DFT results

Calculations on the reaction of H2O2 with Si(OH)F2–OSiH3 (model compound for SiO2) in water that cleaves the Si–O linkage but not the reagent's O–O bond (microsolvated by 3 extra waters, 1 mol/L etchant, associative route) with ωB97M-V/SMD//B3LYP-D4 (remark: this method missed its lab check) yield a Gibbs free energy of the reactant complex relative to the separated reactants at 25 °C of 24.3 kJ/mol, a Gibbs free energy of the first transition state (Si-O bond formation and H transfer) relative to the separated reactants at 25 °C of 47.1 kJ/mol, a Gibbs free energy at 25 °C of adduct intermediate Int1 referenced to the infinitely separated reactants of 42.0 kJ/mol, a relative Gibbs energy of TS2 (hydrogen transfer, 25 °C, separated reactants as zero) of 67.0 kJ/mol, a free energy of intermediate 2 (an adduct) with respect to the isolated reactants at 25 °C of 66.3 kJ/mol and a TS3 free energy vs. free reactants (Si-O bond rupture, 25 °C) of 67.1 kJ/mol.
With PBE0-D3(BJ)/SMD//B3LYP-D4, we obtain for the aqueous cleavage of the Si-O bond of Si(OSi(OH)3)2F-OSi(OH)3 (a cluster model of SiO2) by HF (3 further explicit waters, etchant at 1 mol/L, associative path) (remark: this method missed its lab check) a Gibbs free energy of the reactant complex relative to the separated reactants at 25 °C of 2.5 kJ/mol, a Gibbs free energy of the first transition state (Si-F bond formation and H transfer) relative to the separated reactants at 25 °C of 53.5 kJ/mol, a Gibbs free energy at 25 °C of adduct intermediate Int1 referenced to the infinitely separated reactants of 37.4 kJ/mol, a relative Gibbs energy of TS2 (hydrogen transfer, 25 °C, separated reactants as zero) of 47.1 kJ/mol, a free energy of intermediate 2 (an adduct) with respect to the isolated reactants at 25 °C of 44.2 kJ/mol and a TS3 free energy vs. free reactants (Si-O bond rupture, 25 °C) of 46.2 kJ/mol.
With ωB97M-V/C-PCM//B3LYP-D4, we obtain for aqueous-phase Si–H bond breaking induced by OH⁻ in the Si(SiH3)(SnH3)(OH)–H cluster representing SiGeSn (microsolvated by 3 extra waters, 1 mol/L etchant, associative route) (remark: this method missed its lab check) a Gibbs free energy of the reactant complex relative to the separated reactants at 25 °C of -18.1 kJ/mol, a Gibbs free energy of the first transition state (Si-O bond formation) relative to the separated reactants at 25 °C of 28.3 kJ/mol, a Gibbs free energy at 25 °C of adduct intermediate Int1 referenced to the infinitely separated reactants of 0.7 kJ/mol, a Gibbs energy of the Si–H cleavage transition state (TS2) at 25 °C measured from the reactants at infinite separation of 26.7 kJ/mol, a G_rel of intermediate 2 after bond scission and attachment of a new group to the center (25 °C, reference: separated reactants) of 15.0 kJ/mol and a free energy of the product complex with respect to the isolated reactants at 25 °C of -87.8 kJ/mol.
Calculations on the aqueous cleavage of the Si-N bond of Si(NH2)2F-NHSiH3 (a cluster model of silicon nitride) by H3PO4 (2 further explicit waters, etchant at 1 mol/L, associative path) with ωB97M-V/SMD//B3LYP-D4 (remark: this method missed its lab check) yield a Gibbs free energy of the reactant complex relative to the separated reactants at 25 °C of 4.3 kJ/mol, a Gibbs free energy of the first transition state (Si-O bond formation) relative to the separated reactants at 25 °C of 5.9 kJ/mol, a Gibbs free energy at 25 °C of adduct intermediate Int1 referenced to the infinitely separated reactants of -42.3 kJ/mol, a free energy of the second transition state (2 hydrogen transfers) with respect to the isolated reactants at 25 °C of -27.5 kJ/mol, a free energy of intermediate 2 (an adduct) with respect to the isolated reactants at 25 °C of -61.2 kJ/mol and a ΔG(TS3, Si–O formation) vs. separated reactants at 25 °C of -42.8 kJ/mol.
Calculations on the aqueous cleavage of the Hf-O bond of Hf(OH)3-OSi(OH)3 (a cluster model of a silicate of Hf) by water (+3 explicit H2O, pure H2O, hydrolysis) with LC-ωPBE-D3(BJ)/SMD//B3LYP-D4 (remark: this method missed its lab check; includes the metal's uptake of water; the metal may hold too few waters; forms with a further bridge, which can be much lower, were left out) yield a Gibbs free energy of the reactant complex relative to the separated reactants at 25 °C of -38.1 kJ/mol, a free energy barrier to Hf–O bond breaking measured from the isolated reactants at 25 °C of 11.4 kJ/mol and a free energy of the product complex with respect to the isolated reactants at 25 °C of -21.8 kJ/mol.
With LC-ωPBE-D3(BJ)/SMD//B3LYP-D4, we obtain for the aqueous cleavage of the Si-O bond of Si(CH3)(OCH3)(CH2OC(O)(C(CH3)(=CH2)))-OCH3 by acid hydrolysis with H3O⁺ (microsolvated by 3 extra waters, 1 mol/L etchant, associative route) (remark: this method missed its lab check; probably too high, as the hydronium must stay beside the bond) a Gibbs free energy of the reactant complex relative to the separated reactants at 25 °C of 23.0 kJ/mol, a Gibbs free energy of the first transition state (Si-O bond formation and H transfer) relative to the separated reactants at 25 °C of 69.1 kJ/mol, a free energy ΔG of the reaction intermediate referenced to infinitely separated reactants (adduct, 25 °C) of 65.3 kJ/mol, a free energy of the second transition state (Si–O bond breaking and hydrogen transfer) with respect to the isolated reactants at 25 °C of 68.2 kJ/mol and a free energy of the product complex with respect to the isolated reactants at 25 °C of 26.3 kJ/mol.
With PBE0-D3(BJ)/SMD//B3LYP-D4, we obtain for the oxidation of the Ge–H bond in Ge(OH)3-H by peracetic acid in aqueous solution (multistep oxidation in 1 M etchant with 3 extra explicit solvent waters) (remark: this method missed its lab check) a Gibbs free energy of the reactant complex relative to the separated reactants at 25 °C of 15.9 kJ/mol, a relative Gibbs free energy of TS1 (Ge-O bond forming and 2 H transfers, 25 °C, separated reactants set to zero) of 59.6 kJ/mol, a free energy ΔG of the reaction intermediate referenced to infinitely separated reactants (adduct, 25 °C) of 42.4 kJ/mol, a ΔG(isolated reactants → TS2) at 25 °C (H-O forms while Ge-H and O-O break in TS2) of 109.1 kJ/mol and a free energy of the product complex with respect to the isolated reactants at 25 °C of -364.3 kJ/mol.
Calculations on aqueous Ge-H bond hydrolysis in GeH(GeH3)2-H (a Ge model cluster) (3 additional explicit water molecules, pure water, direct pathway without an adduct) with DLPNO-CCSD(T)/CBS//B3LYP-D4 plus ωB97M-V/SMD solvation (remark: this method missed its lab check) yield a Gibbs free energy of the reactant complex relative to the separated reactants at 25 °C of 24.5 kJ/mol, an activation free energy ΔG‡ for Ge–H scission with Ge–O bond formation and 4 H transfers at 25 °C (referenced to infinitely separated reactants) of 211.9 kJ/mol and a free energy of the product complex with respect to the isolated reactants at 25 °C of 26.4 kJ/mol.
Calculations on Si–N bond scission in Si(OH)3-NHCH3, a molecular model of SiCN, via acidic hydrolysis with H3O⁺ in water (microsolvated by 3 extra waters, 1 mol/L etchant, associative route) with PBE0-D3(BJ)/SMD//B3LYP-D4 (remark: this method missed its lab check) yield a Gibbs free energy of the reactant complex relative to the separated reactants at 25 °C of -23.1 kJ/mol, a Gibbs free energy of the first transition state (Si-O bond formation) relative to the separated reactants at 25 °C of -5.4 kJ/mol, a free energy ΔG of the reaction intermediate referenced to infinitely separated reactants (adduct, 25 °C) of -15.2 kJ/mol, a free energy of the second transition state (Si–N bond breaking and hydrogen transfer) with respect to the isolated reactants at 25 °C of 15.4 kJ/mol and a free energy of the product complex with respect to the isolated reactants at 25 °C of -86.8 kJ/mol.
With ωB97M-V/SMD//B3LYP-D4, we obtain for HF attack on an Al(OH)2(H2O)-SbH2 cluster representing AlSb with Al–Sb bond rupture in aqueous medium (with 3 extra explicit water molecules and 1 M etchant, route where the new group first attaches to the metal) (remark: this method missed its lab check; includes the metal's uptake of water; the metal may hold too few waters) a Gibbs free energy of the reactant complex relative to the separated reactants at 25 °C of -10.7 kJ/mol, a Gibbs free energy of the first transition state (Al-F bond formation and H transfer) relative to the separated reactants at 25 °C of 21.0 kJ/mol, a relative Gibbs energy of intermediate 1 (bond intact, new group other than H2O on the metal center, 25 °C, separated reactants = 0) of -42.8 kJ/mol, a Gibbs energy of the Al–Sb cleavage transition state (TS2) at 25 °C measured from the reactants at infinite separation of -18.2 kJ/mol, a Gibbs energy of the second intermediate relative to the separated reactants (with the bond broken and a new group other than water on the metal, 25 °C) of -30.8 kJ/mol and a free energy of the third activated complex (H transfer) relative to the sum of the individual reactant free energies at 25 °C of -23.2 kJ/mol.
With PBE0-D3(BJ)/SMD//B3LYP-D4, we obtain for the Si–Si cleavage step in silicon wet etching by aqueous OH⁻ with N(CH3)4⁺ (cluster model Si(SiH3)(OH)2-SiH3) (associative route in 1 M pre-associated etchant with 3 extra explicit solvent waters) (remark: this method missed its lab check) a Gibbs free energy of the reactant complex relative to the separated reactants at 25 °C of -28.1 kJ/mol, a Gibbs free energy of the first transition state (Si-O bond formation) relative to the separated reactants at 25 °C of 31.8 kJ/mol, a Gibbs free energy at 25 °C of adduct intermediate Int1 referenced to the infinitely separated reactants of 12.9 kJ/mol, a G_rel of intermediate 2 after bond scission and attachment of a new group to the center (25 °C, reference: separated reactants) of -19.7 kJ/mol, a free energy of the third activated complex (H transfer) relative to the sum of the individual reactant free energies at 25 °C of -20.0 kJ/mol and a free energy of the product complex with respect to the isolated reactants at 25 °C of -109.4 kJ/mol.
Calculations on the reaction of HF2⁻ with GeH(GeH3)2-H (a germanium cluster model) in water that breaks the Ge–H bond (no further explicit waters, etchant at 1 mol/L, direct path with no adduct) with LC-ωPBE-D3(BJ)/SMD//B3LYP-D4 (remark: this method missed its lab check; with so few waters the separated reactants lie too high, so the etchant seems too reactive) yield a Gibbs free energy of the reactant complex relative to the separated reactants at 25 °C of 26.5 kJ/mol, a Gibbs free energy of activation for Ge–F bond formation, Ge–H bond cleavage and H transfer at 25 °C relative to the separated reactants of 134.4 kJ/mol and a free energy of the product complex with respect to the isolated reactants at 25 °C of 33.4 kJ/mol.